First-principles data

W3V5O20 in P1 was studied in r2SCAN+U (remark: the magnetic order is undecided), where its highest magnetic moment on any atom equals 0.69 μB, its magnetization equals 0.10 T and its energy advantage of parallel spin alignment over the best alternative arrangement equals 0.0 meV per magnetic atom.
Within r2SCAN+rVV10, Zn7Hf3Sr2 in P-3m1 (remark: the magnetic order is undecided) is found to have a highest magnetic moment on any atom of 0.07 μB, a magnetization of 0.01 T and an abs((N_↑ − N_↓)/(N_↑ + N_↓)) at EF of 5 %.
Ba6RuO8 in I4/mmm was studied in DFT (r2SCAN) (remark: the magnetic order is undecided), where its highest magnetic moment on any atom equals 1.10 μB, its magnetization equals 0.08 T, its abs((N_↑ − N_↓)/(N_↑ + N_↓)) at EF equals 92 % and its energy advantage of parallel spin alignment over the best alternative arrangement equals 0.0 meV per magnetic atom.
Within DFT (r2SCAN), Cu6YTl8LiF24 in Pm-3 is found to have a highest magnetic moment on any atom of 0.77 μB, a magnetization of 0.12 T and an energy advantage of parallel spin alignment over the best alternative arrangement of 4 meV per magnetic atom.
Co3Rh2Pd4 in C2/m was studied in DFT (r2SCAN), where its highest magnetic moment on any atom equals 2.26 μB, its magnetization equals 0.94 T, its abs((N_↑ − N_↓)/(N_↑ + N_↓)) at EF equals 64 % and its energy advantage of parallel spin alignment over the best alternative arrangement equals 22 meV per magnetic atom.
Within DFT (r2SCAN), Gd6O(CO3)6(OH)4 in P3 (remark: the magnetic order is undecided) is found to have a highest magnetic moment on any atom of 6.89 μB, a magnetization of 0.40 T and an energy advantage of parallel spin alignment over the best alternative arrangement of 0.0 meV per magnetic atom.
Within r2SCAN+U, MoB2O4 in I-42d is found to have a highest magnetic moment on any atom of 2.33 μB, a magnetization of 0.22 T and an energy advantage of parallel spin alignment over the best alternative arrangement of -49 meV per magnetic atom.
K2InCr2HfSe8 in C2/m was studied in DFT (r2SCAN) (remark: the magnetic order is undecided), where its highest magnetic moment on any atom equals 2.91 μB, its magnetization equals 0.16 T, its abs((N_↑ − N_↓)/(N_↑ + N_↓)) at EF equals 30 % and its energy advantage of parallel spin alignment over the best alternative arrangement equals 1 meV per magnetic atom.
Within DFT (PBEsol), La2TlO2 in I4/mmm is found to have a highest magnetic moment on any atom of 0.38 μB, a magnetization of 0.00 T, an abs((N_↑ − N_↓)/(N_↑ + N_↓)) at EF of 0.00 % and an energy advantage of parallel spin alignment over the best alternative arrangement of -5 meV per magnetic atom.
FeZnYBaO5 in P4mm was studied in hybrid DFT (HSE06), where its highest magnetic moment on any atom equals 3.78 μB, its magnetization equals 0.00 T and its energy advantage of parallel spin alignment over the best alternative arrangement equals -172.4 meV per magnetic atom.
Within r2SCAN+rVV10, K5As4 in P2_1/c (remark: the magnetic order is undecided) is found to have a highest magnetic moment on any atom of 0.05 μB, a magnetization of 0.04 T and an abs((N_↑ − N_↓)/(N_↑ + N_↓)) at EF of 26 %.
Al2Fe9B9 in Cmcm was studied in DFT (r2SCAN), where its highest magnetic moment on any atom equals 2.01 μB, its magnetization equals 1.06 T, its abs((N_↑ − N_↓)/(N_↑ + N_↓)) at EF equals 25 % and its energy advantage of parallel spin alignment over the best alternative arrangement equals 11 meV per magnetic atom.
Within DFT (r2SCAN), Sc4Nb4F27 in P-1 is found to have a highest magnetic moment on any atom of 0.77 μB, a magnetization of 0.00 T and an energy advantage of parallel spin alignment over the best alternative arrangement of -1 meV per magnetic atom.
Within r2SCAN+U, V4AlMg2LiO8 in I4/mmm is found to have a highest magnetic moment on any atom of 2.16 μB, a magnetization of 0.00 T and an energy advantage of parallel spin alignment over the best alternative arrangement of -229 meV per magnetic atom.
W2NbO8 in P2_12_12_1 was studied in r2SCAN+U (remark: the magnetic order is undecided), where its highest magnetic moment on any atom equals 0.35 μB, its magnetization equals 0.00 T and its energy advantage of parallel spin alignment over the best alternative arrangement equals 0.0 meV per magnetic atom.
Within r2SCAN+U+rVV10, RbFeCO6Se in R3 is found to have a highest magnetic moment on any atom of 3.99 μB and an energy advantage of parallel spin alignment over the best alternative arrangement of -22.5 meV per magnetic atom.
NiH4As2O8 in P2/c was studied in r2SCAN+U, where its highest magnetic moment on any atom equals 1.74 μB, its magnetization equals 0.00 T and its energy advantage of parallel spin alignment over the best alternative arrangement equals -3 meV per magnetic atom.
AgZr4C2 in P6_3/mmc was studied in DFT (r2SCAN) (remark: the magnetic order is undecided), where its highest magnetic moment on any atom equals 0.08 μB, its magnetization equals 0.07 T and its abs((N_↑ − N_↓)/(N_↑ + N_↓)) at EF equals 34 %.
Ir6Co2Mn in Cmcm was studied in DFT (r2SCAN), where its highest magnetic moment on any atom equals 3.39 μB, its magnetization equals 0.06 T, its abs((N_↑ − N_↓)/(N_↑ + N_↓)) at EF equals 13 % and its energy advantage of parallel spin alignment over the best alternative arrangement equals -35 meV per magnetic atom.
Within DFT (r2SCAN), NiTi3 in P4_2/nbc is found to have a highest magnetic moment on any atom of 0.40 μB, a magnetization of 0.00 T, an abs((N_↑ − N_↓)/(N_↑ + N_↓)) at EF of 0.00 % and an energy advantage of parallel spin alignment over the best alternative arrangement of -6 meV per magnetic atom.
V4CaO9 in P4/n was studied in hybrid DFT (HSE06), where its highest magnetic moment on any atom equals 0.69 μB, its magnetization equals 0.00 T and its energy advantage of parallel spin alignment over the best alternative arrangement equals -8 meV per magnetic atom.
Ir3Ga2PdO12 in Cmmm was studied in DFT (r2SCAN), where its highest magnetic moment on any atom equals 0.65 μB, its magnetization equals 0.06 T, its abs((N_↑ − N_↓)/(N_↑ + N_↓)) at EF equals 12 % and its energy advantage of parallel spin alignment over the best alternative arrangement equals -34 meV per magnetic atom.
Within DFT (r2SCAN), Co8Fe3TiGe4 in Pm-3m is found to have a highest magnetic moment on any atom of 3.12 μB, a magnetization of 1.24 T, an abs((N_↑ − N_↓)/(N_↑ + N_↓)) at EF of 100 % and an energy advantage of parallel spin alignment over the best alternative arrangement of 66 meV per magnetic atom.
PrCo2Ge2 in I4/mmm was studied in DFT (r2SCAN) (remark: 4f moments left out), where its highest magnetic moment on any atom equals 1.12 μB, its magnetization equals 0.00 T, its abs((N_↑ − N_↓)/(N_↑ + N_↓)) at EF equals 0.00 % and its energy advantage of parallel spin alignment over the best alternative arrangement equals -30 meV per magnetic atom.